Calculated properties

According to DFT (PBEsol), Ag₃GeS₄ in Pmn2₁, orthorhombic has a heat of formation of -0.18 eV/atom.